Crystal; Case; Theory; Remark; Result
amorphous-phase Na2Si2O5; reaction Si-O + HF → Si-F + H-O of one molecule with one Si-O bond, one representative site, d(Si–O) = 1.61 Å, ∠Si–O–Si = 162°, attacked Si bound to 4 O, leaving O to 2 Si; r2SCAN on r2SCAN+rVV10 geometries; "the same calculation in r2SCAN+rVV10 missed its lab check on reaction energies; a learned potential made the glass; other bonds change too; the search is unsure in glasses with a metal"; reaction energy (from the free gas and the empty glass, negative if favourable) -0.07 eV
NH2/NH-terminated a-Si3N4 (4.3 NH2 nm⁻², 4.3 NH nm⁻²); etch step (*N)2(*NH)SiF + HF(g) + H2O(g) → (*N)2SiF2 + *NH2 + H2O(g) (HF breaking the Si-N back bond (to *NH), with H2O as the proton's relay), Si center, neighbors before reaction F (1.61 Å), N (1.70 Å), N (1.78 Å) and N (1.82 Å), scission of the 1.70 Å bond, 1.16 nm² cell; r2SCAN+rVV10; "not checked against measurements; its edge-sharing tetrahedra may be unusually reactive; one patch of a glass that a learned potential made; one site of one small amorphous model; the surface is metastable, as it has a lower form"; reaction energy (from the separated reactants to the separated products) 1.04 eV
breakdown of Hf(NH)Br3 already adsorbed on Hf/N-terminated HfN(100) into HfBr3* and NH*; -; optB88-vdW//rev-vdW-DF2; this method puts whole depositions too far uphill; reaction energy (each species adsorbed separately) 2.20 eV
fluorinated (-111)-oriented slab of monoclinic HfO2 with 18.3 × 10¹⁴ fluorine atoms per cm²; ligand transfer F* + B(OCH3)3 → OCH3* + BF(OCH3)2, which hands OCH3 to a top Hf atom (originally bonded to 5 F and 3 O), 1.31 nm² slab cell; rev-vdW-DF2//r2SCAN+rVV10; "not checked against measurements; other bonds change too; the product has a lower form; the starting site has a lower form; the surface is metastable, as it has a lower form"; "reaction energy (from the separated reactants to the separated products) 0.07 eV; desorption energy of the gaseous product 0.26 eV"
reaction AlH2(Cp)* → AlH2* + (Cp)* on Al/Cu-terminated θ-CuAl2(101); -; rev-vdW-DF2; this method puts whole depositions too far uphill; reaction energy (each species adsorbed separately) 0.09 eV
Si2H6* + F* → SiH3SiH2* + HF* on TaSi2(10-12) (Si termination, precovered with 15.7 F per nm²); slab cell with a surface area of 1.53 nm²; RPBE//rev-vdW-DF2; "not checked against measurements; the surface itself rearranges; the layer rearranges into a lower form than its reference; it may split as it lands; the layer rearranges into a higher form than its reference, and a lower one may exist; an adsorbed state may be short-lived; the layer has a lower arrangement that the search missed; the search may have missed a lower arrangement of the layer; may include a further rebuilding of the surface"; reaction energy (each species adsorbed separately) 1.24 eV
N2H4* → 2 NH2* on C6H6-precovered Mo(321) (1.2 C6H6/nm²); slab cell with a surface area of 1.67 nm²; RPBE//rev-vdW-DF2; not checked against measurements; reaction energy (each species adsorbed separately) -3.55 eV
amorphous-phase SrTiO3; reaction Sr-O + HF → Sr-F + H-O of one molecule with one Sr-O bond, bond length 2.54 Å, site chosen for a low product, attacked atom Sr (7 O), leaving atom O (1 Ti, 3 Sr, at 100°, 104° and 146° to the bond); r2SCAN+rVV10; "this method missed its lab check on reaction energies; a learned potential made the glass; other bonds change too; the search is unsure in glasses with a metal; the molecule falls apart with no barrier; the attacked bond doesn't fully break"; reaction energy (from the free gas and the empty glass, negative if favourable) -2.17 eV
the reaction Zr(CH3)2* → Zr(CH2)(CH3)* + H* on Si-terminated ZrSi2(021) (axes c < a < b); -; rev-vdW-DF2; this method puts whole depositions too far uphill; reaction energy (each species adsorbed separately) -0.71 eV
decomposition of adsorbed acetylacetonate into CH3C(O)CHC(CH2)O* and H* on Al-terminated NiAl(100); acac: acetylacetonate; optB88-vdW//rev-vdW-DF2; not checked against measurements; reaction energy (each species adsorbed separately) -0.81 eV
surface reaction SiClCH2CHCH2_ads → SiCH2CHCH2_ads + Cl_ads on NiSi(010) terminated by both Ni and Si atoms (axis convention b < a < c); -; RPBE//rev-vdW-DF2; not checked against measurements; reaction energy (each species adsorbed separately) 0.15 eV
α-cristobalite SiO2(101) with 4.9 single silanols per nm²; etch step (*O)3SiF + HCl(g) + NH3(g) → (*O)2SiClF + *OH + NH3(g) (HCl breaking the Si-O back bond, with NH3 as the proton's relay), 1.63 nm² cell; HSE06-D3(BJ)//r2SCAN+rVV10 with a CCSD(T) cluster correction; not checked against measurements; reaction energy (from the separated reactants to the separated products) 0.82 eV
OC(O)CHCO* → CHC(O)O* + CO* on Rh(100); -; RPBE//rev-vdW-DF2; not checked against measurements; reaction energy (each species adsorbed separately) -0.87 eV
H-elimination step cyclo[C(CH2CH3)(SiH)CHCHCHCH]* → cyclo[C(CH2CH3)(Si)CHCHCHCH]* + H* on a CoSi2(110) slab with Co/Si termination; -; optB88-vdW//rev-vdW-DF2; not checked against measurements; reaction energy (each species adsorbed separately) 0.14 eV
surface reaction CH3N(CH2)NH_ads → CH3N(CH)NH_ads + H_ads on single-crystal Pt(111); -; optB88-vdW//rev-vdW-DF2; not checked against measurements; reaction energy (each species adsorbed separately) 0.00 eV
hydroxylated rutile SnO2(110), with 4.7 terminal OH and 4.7 bridging OH per nm²; "reaction O-InCl2* + H2O → O-InCl(OH)* + HCl (co-reactant's ligand exchange; following O-H* + InCl3 → O-InCl2* + HCl; the grafted In is bonded to one O and one OH of the surface), 1.29 nm² cell"; RPBE//r2SCAN+rVV10; "not checked against measurements; other bonds change too; sensitive to the slab's thickness"; "reaction energy (from the separated reactants to the separated products) 0.59 eV; desorption energy of the gaseous product -0.02 eV"
clean Ge(001)-2×1; "reaction GeH4(g) → GeH3* + H* (dissociative adsorption; GeH3 goes to the B atom and H to the Ge atom) at the two atoms of one dimer (bare Ge and bare B), 2.56 nm² cell"; rev-vdW-DF2//r2SCAN+rVV10; "not checked against measurements; one fragment hasn't reached its own site; other bonds change too"; reaction energy (from the separated reactants to the product) -1.09 eV
surface reaction Si3H8* → SiH3SiH2SiH2* + H* on the (110) face of CsCl-type RuSi with mixed Ru–Si termination and 2.1 preadsorbed C(CH2)3 per nm²; 0.97 nm² cell, tmm: trimethylenemethane; rev-vdW-DF2; "not checked against measurements; an adsorbate has partly split; it may split as it lands; the surface itself rearranges"; reaction energy (each species adsorbed separately) -0.20 eV
surface AlH(CH3)2 splitting into AlH(CH3) and CH3, all adsorbed, on Al/Co-terminated CoAl(110) precovered with 6.6 CO per nm²; slab cell with a surface area of 0.91 nm²; rev-vdW-DF2; this method puts whole depositions too far uphill; reaction energy (each species adsorbed separately) -0.34 eV
the reaction ZrCl4* + AlH3* → AlH3Cl* + ZrCl3* on Al-terminated D023-ZrAl3(110); -; rev-vdW-DF2; this method puts whole depositions too far uphill; reaction energy (each species adsorbed separately) 0.81 eV
reaction Ti(N(CH3)2)4* → Ti(CH3NCH2)(N(CH3)2)3* + H* on Si/Ti-terminated C54-TiSi2(131) (axes a < b < c); -; optB88-vdW//rev-vdW-DF2; this method puts whole depositions too far uphill; reaction energy (each species adsorbed separately) -0.29 eV
amorphous Al3O3N; reaction Al-N + NH3 → Al-NH2 + H-N of one molecule with one Al-N bond, mean over 3 typical bonds; r2SCAN+rVV10; "this method missed its lab check on reaction energies; a learned potential made the glass; the search is unsure in glasses with a metal; at some sites the attacked bond doesn't fully break; at some sites it includes a lasting rearrangement of the glass"; reaction energy (from the free gas and the empty glass, negative if favourable) 1.80 eV
bare W(110) facet; reaction CoCp2 → Co(C5H5)* + C5H5* (dissociative adsorption), in-plane supercell area 1.13 nm²; RPBE//r2SCAN+rVV10; not checked against measurements; reaction energy (from the separated reactants to the product) -3.06 eV
amorphous MgAl2O4; reaction Mg-O + HF → Mg-F + H-O of one molecule with one Mg-O bond, at one 2.01 Å bond picked for a low transition state, with the attacked Mg bonded to 5 O, and the leaving O to 2 Al and 1 Mg at angles of 98° and 151° to the bond; r2SCAN on r2SCAN+rVV10 geometries; "the same calculation in r2SCAN+rVV10 missed its lab check on reaction energies; a learned potential made the glass; other bonds change too; the search is unsure in glasses with a metal; the attacked bond doesn't fully break"; reaction energy (from the free gas and the empty glass, negative if favourable) -0.88 eV
elementary step *Al(acac)Cl → *Al(acac) + *Cl on the Al/Ru termination of RuAl(110); acac: acetylacetonate; RPBE//rev-vdW-DF2; this method puts whole depositions too far uphill; reaction energy (each species adsorbed separately) -0.49 eV
the reaction SiHCl3* → SiHCl2* + Cl* on Si-terminated tetragonal MoSi2(112) precovered with 5.6 I per nm²; 1.24 nm² cell; optB88-vdW//rev-vdW-DF2; "not checked against measurements; the surface itself rearranges; the layer rearranges into a higher form than its reference, and a lower one may exist; the search may have missed a lower arrangement of the layer"; reaction energy (each species adsorbed separately) 0.55 eV
CH2CCHCC* dissociating to CH2CCH* + C2* on Al/Cu-terminated η2 CuAl(001) in the b < c < a axis convention; -; r2SCAN+rVV10//rev-vdW-DF2; not checked against measurements; reaction energy (each species adsorbed separately) 0.57 eV
amorphous porous organosilicate (SiCOH) with a 2:3 molar ratio of methyl groups to silicon (Si27C18O45H54 structural model); reaction Si-CH3 + H2S → Si-SH + CH4 of one molecule with one Si-CH3 bond, single typical site: bond length 1.84 Å, Si under attack with 3 O and 1 C neighbors, departing C with 3 H and 1 Si neighbors and angles to the bond of 110°, 111° and 111°; r2SCAN+rVV10; "this method missed its lab check on reaction energies; the glass is a bond-switching model"; reaction energy (from the free gas and the empty glass, with the by-product removed to the gas, negative if favourable) -0.65 eV
the reaction cyclo[CH(SiI2)CHCHCHCH]* → cyclo[CH(SiI)CHCHCHCH]* + I* on Si-terminated HfSi(210) (axes b < c < a); -; RPBE//rev-vdW-DF2; not checked against measurements; reaction energy (each species adsorbed separately) -0.38 eV
amorphous-phase GeO2; reaction Ge-O + NH3 → Ge-NH2 + H-O of one molecule with one Ge-O bond, one typical bond, r = 1.76 Å, attacked Ge (O at 1.76, 1.76, 1.76 and 1.77 Å), leaving O (2 Ge, 126° to the bond); r2SCAN+rVV10; "this method missed its lab check on reaction energies; a learned potential made the glass; other bonds change too; includes a lasting rearrangement of the glass"; reaction energy (from the free gas and the empty glass, negative if favourable) -0.16 eV
bare Cu(111) facet; "reaction F* + SiF3* → SiF4 (ligand's removal by a reducing agent's fragment; following SiF4 → SiF3* + F*; the grafted Si is bonded to two Cu of the surface), in-plane supercell area 0.88 nm²"; rev-vdW-DF2//r2SCAN+rVV10; not checked against measurements; "reaction energy (to the separated products) -0.84 eV; reaction energy (to the adsorbed products, before desorption) 0.07 eV"
elementary step SiCl2CH3* + * → CH3* + SiCl2* on Si-terminated Mo5Si3(110); -; r2SCAN+rVV10//rev-vdW-DF2; not checked against measurements; reaction energy (each species adsorbed separately) -0.14 eV